Calculated properties

r2SCAN+rVV10 run on SiMe3(NEt2) adsorbed on bare Co(0001), coverage 0.68 per nm², intact (remark: at best metastable, as a reacted form is lower in r2SCAN+rVV10) finished: shortest H-Co bond length between adsorbate and surface = 2.07 Å, maximum adsorption-induced Si–N bond length change = 0.077 Å, maximum adsorption-induced C–N bond length change = 0.029 Å, maximum adsorption-induced C–H bond length change = 0.016 Å